Simulation summary

| formula | theory | lowest optical phonon at the zone centre (negative if imaginary) [cm⁻¹] |
|---|---|---|
| tetragonal thallium indium diselenide | PBEsol | 18.10 |